Crystal; Symmetry; System; Method; Result
Cs7AsS2; Immm; -; HSE06+D3; E_f -0.9 eV atom⁻¹
InAs3O9; R-3m; -; r2SCAN+rVV10; magnetization M 0.0 μ_B/atom
Mn6SnO8; Fm-3m; -; HSE06; volume per atom 12 Å^3/atom
CsAgPaSbSe2; Cmcm; -; r2SCAN; volume per atom 33 Å^3/atom
Fe4Ni5Al10; I4/m; -; r2SCAN; magnetization M 0.0 μ_B/atom
two-layer pseudowollastonite (calcium metasilicate); -; substitutional N on the O site; the study of a defect (r2SCAN, against HSE06's band edges); defect formation energy E_f (EF at midgap, most favorable chemical potentials) 1.45 eV
InGa3(BO3)4; R32; -; r2SCAN+rVV10, averaged at 300 K; average effective mass of holes 5.19 mₑ
MgHg2ZnSe4; I-4; -; r2SCAN+rVV10; bulk modulus K 56 GPa